Simulation summary

crystal	case	method	min. d(Re–Re), intracluster [Å]	nearest-neighbor distance to a surface O atom [Å]	sum of the Bader charges of the cluster atoms [e]	net Hirshfeld spin moment of the cluster [μB]	cluster–substrate binding energy excluding the relaxation of the detached cluster (positive = bound) [eV]
Re_2 on clean α-Al2O3(0001)	lowest-energy non-flat-lying structure	r²SCAN+rVV10	2.16	2.16	0.15	1.8	3.52